With HSE06 on r²SCAN geometries, we obtain for an In atom (bonded to 5 O; 3.53 Å from the defect) at interstitial H (charge +1; as a hydroxyl; nearest metals In at 2.5 Å, In at 2.6 Å, In at 2.7 Å, Zn at 2.9 Å and Ga at 3.2 Å) in amorphous InGaZnO4 of low density (4.75 g/cm³) (remark: such values missed their lab check, which had only other elements; a learned potential made the glass) a ¹¹⁵In quadrupolar coupling constant C_Q of -300 MHz.